DFT results

- reaction Ni(CH3N(CH3)CHCH(CH3)O)(dmap)* → Ni(dmap)* + CH3N(CH3)CHCH(CH3)O* on Si-terminated NiSi2(111), dmap: 1-dimethylamino-2-propoxide: rev-vdW-DF2 (remark: an earlier saddle may be higher) Ni–O distance in the transition state, breaking bond 2.59 Å, TS imaginary mode frequency with a frozen slab (absolute value) 39 cm^-1, q_ads(TS), net Bader charge -1.93 e, change in forward activation energy on including zero-point energy -0.05 eV
- reaction Ni(acac)* + H* → Ni* + Hacac* on Ni/Si-terminated NiSi(111), Hacac: acetylacetone (enol), acac: acetylacetonate: rev-vdW-DF2 (remark: the barrier may be far too high, as the path may not begin at the reactant's lowest pose) Ni–O distance in the transition state, breaking bond 2.97 Å, length of the forming O-H bond in the transition state 1.37 Å, TS imaginary mode frequency with a frozen slab (absolute value) 672 cm^-1, q_ads(TS), net Bader charge -1.03 e, change in forward activation energy on including zero-point energy -0.09 eV